We ran r²SCAN on the Y-Rh compound Y5Rh3 (space group P4/ncc) and found that its number of 4d electrons per yttrium atom in filled states is 1.9, its EF-referenced center of mass of the occupied Y 4d partial DOS is -2.14 eV, its number of 4d electrons per rhodium atom in filled states is 8.5 and its EF-referenced center of mass of the occupied Rh 4d partial DOS is -2.60 eV.
We ran r2SCAN with spin–orbit coupling on TaVPd6 (space group P4/mmm) and found that its magnetocrystalline anisotropy constant is 0.45 MJ/m³ and its magnetic anisotropy energy (MAE) is 0.34 meV per magnetic atom.
We ran r2SCAN+rVV10 on barium magnesium phosphide (Ba3Mg2P4) (space group C2/m) and found that its single-crystal elastic constant C11 is 108 GPa, its single-crystal elastic constant C12 is 25.2 GPa, its single-crystal elastic constant C13 is 20.0 GPa, its single-crystal elastic constant C22 is 92.5 GPa, its single-crystal elastic constant C23 is 34.0 GPa and its single-crystal elastic constant C33 is 82.8 GPa.
When barium samarium indium sulfide (Ba3SmInS6) (space group R-3c) is calculated with r2SCAN+rVV10, the mean Bader charge on barium atoms is 1.49 e, the mean Bader charge on samarium atoms is 1.92 e, the mean Bader charge on indium atoms is 1.39 e and the mean Bader charge on sulfur atoms is -1.30 e.